We ran r²SCAN ΔSCF on r²SCAN+rVV10 geometries on a Si atom (in C3H9Si; bonded to 3 C, and to O of the surface) of reacted SiHMe3 (split into C3H9Si (on O) and H (on La)) on clean hexagonal La2O3(0001) (θ = 0.83 nm⁻²) (remark: not checked against measurements; other products may be lower) and found that its initial-state part of the Si 2p3/2 shift (relative to Si bonded to H and 3 C in gaseous SiHMe3) is 0.58 eV.